According to HSE, a Si vacancy with added 2 H near the interface of nitrided SiO2 on 4H-SiC(11-20) (2.2 Å into the 4H-SiC from interface 1) (remark: one site in one model; the passivant doesn't stay bonded at the defect; the defect moves or rebonds away from this site; its rebonding leaves an atom further out short of a bond; its depth differs with its charge) has a net spin moment of the cell at charge +3 of 1 Bohr magnetons and a highest Hirshfeld atomic spin density, on C, q = +3 of 0.46 Bohr magnetons.
According to HSE, As on Se's site in free-standing monolayer 1T-HfSe2 (remark: such sites, shapes and spins missed their lab check) has a M_tot (spin only, q = +2) of 1 Bohr magnetons, a minimum As–Se distance for defect charge +2 of 2.51 Å, a net Bader charge of As in the +2 charge state of -0.41 e, a M_tot (spin only, q = +1) of 0.0 Bohr magnetons, a minimum As–Se distance for defect charge +1 of 2.56 Å and a net Bader charge of As in the +1 charge state of -0.69 e.
At the HSE level, As_Ga near the interface of Al₂O₃-capped, cation-terminated In₀.₅Ga₀.₅As(001) (d = 3.1 Å from interface 1 on the In₀.₅Ga₀.₅As side, upper In₀.₅Ga₀.₅As (001) face with cation termination contacting Al₂O₃, 4×As coordination) (remark: one site in one model) shows a net spin moment of the cell at charge +1 of 1 Bohr magnetons, a nearest-neighbor distance of the As atom, to As, charge state +1 of 2.454 Å, an IAO partial charge on As (charge state +1) of 0.26 e and a highest Hirshfeld atomic spin density, on As, q = +1 of 0.19 Bohr magnetons.
At the HSE level, a regular As-As bond with added O near the interface of Al2O3 on As-terminated GaAs(001) (1.0 Å into the GaAs from interface 1, the upper As-terminated (001) face of GaAs against Al2O3) (remark: one site in one model; the passivant doesn't stay bonded at the defect) shows a net spin moment of the cell at charge -2 of 0.00 Bohr magnetons, a d(O–Al), shortest bond of the O atom, q = -2 of 1.768 Å and an IAO partial charge on O (charge state -2) of -0.87 e.
At the HSE level, an O vacancy with added NH near the interface of SiO2 on Si(001) (model 2) (at a depth of 5.2 Å in amorphous SiO₂ from interface 1) (remark: one site in one model) shows a net spin moment of the cell at charge 0 of 0.00 Bohr magnetons.
According to HSE, an O vacancy with 2 N in place of 2 O beside it near the interface of Al2SiO5 on GaN(0001) (0.8 Å into amorphous Al₂SiO₅ from interface 1 (Ga face, (0001), of GaN)) (remark: one site in one model; its depth differs with its charge) has a net spin moment of the cell at charge -2 of 0.00 Bohr magnetons.
According to HSE, Zn_Hf near the a-HfO₂/a-InGa₃Zn₂O₈ interface (within a-HfO₂, 0.9 Å beyond interface 2, first shell of 6 O) (remark: one site in one model) has a net spin moment of the cell at charge +2 of 0.00 Bohr magnetons, a d(Zn–O), shortest bond of the Zn atom, q = +2 of 1.862 Å and an IAO partial charge on Zn (charge state +2) of 1.52 e.
According to HSE, In on P's site near the interface of Al2O3 on In-terminated InP(001) (7.8 Å into the InP from interface 2, the lower cation-terminated (001) face of InP against Al2O3, at a site bonded to 4 In) (remark: one site in one model) has a net spin moment of the cell at charge +1 of 3 Bohr magnetons, a nearest-neighbor distance of the In atom, to In, charge state +1 of 2.852 Å, an IAO partial charge on In (charge state +1) of -0.03 e and a highest Hirshfeld atomic spin density, on In, q = +1 of 0.85 Bohr magnetons.
At the HSE level, an O vacancy with added N near the interface of orthorhombic HfO2(100) on amorphous SiO2 (0.3 Å into the orthorhombic HfO2 from interface 1) (remark: one site in one model; the defect moves or rebonds away from this site) shows a net spin moment of the cell at charge +4 of 1 Bohr magnetons, a d(N–O), shortest bond of the N atom, q = +4 of 1.274 Å, an IAO partial charge on N (charge state +4) of 0.11 e and a highest Hirshfeld atomic spin density, on N, q = +4 of 0.47 Bohr magnetons.
At the HSE level, interstitial C near the interface of Si4O5N2 on Si(001) (0.7 Å into the Si from interface 2, bonded to 1 H + 3 Si at charge +2, bonded to 3 Si at charge -2) (remark: one site in one model; its rebonding leaves an atom further out short of a bond) shows a net spin moment of the cell at charge -1 of 1 Bohr magnetons, a d(C–Si), shortest bond of the C atom, q = -1 of 1.783 Å, an IAO partial charge on C (charge state -1) of -1.15 e and a highest Hirshfeld atomic spin density, on Si, q = -1 of 0.50 Bohr magnetons.
According to HSE06+D3(BJ), a vacant oxygen site near the boundary between (001)-oriented SnO and its amorphous Al₂O₃ overlayer (within a-Al₂O₃, 2.6 Å beyond interface 2, first shell of 3 Al) (remark: one site in one model) has a net spin moment of the cell at charge 0 of 0.00 Bohr magnetons and a shortest distance between Al atoms on opposite sides of the vacancy, charge state 0 of 2.57 Å.
At the HSE level, C on O's site with added H near the interface of amorphous SiO2 on amorphous InGaZnO4 (2.5 Å into the amorphous InGaZnO4 from interface 2) (remark: one site in one model) shows a net spin moment of the cell at charge -1 of 0.00 Bohr magnetons.
At the r2SCAN+rVV10 level, one N atom on free-standing monolayer h-BN with a four-atom hole (one B and its three neighbours) (at the transition state for passing through) (remark: bonds of the sheet break open; changing places with one of the sheet's atoms may be far easier) shows a net spin magnetisation of 1 Bohr magnetons.